First-principles data

Pr2CoScO6 [P21/c, No. 14]
functional: r2SCAN
atomic volume: 12 Å³/atom

Ra4AuHg2Tl [P4/mmm]
functional: PBE
atomic volume: 40 Å³/atom